First-principles data

manganese substituting for aluminum at the (211) twin boundary in θ-CuAl2, 1 solute atom per 0.74 nm²; DFT-r2SCAN (remark: not checked against measurements); segregation energy from a substitutional site in bulk CuAl2 (negative if bound) (most stable site): -0.42 eV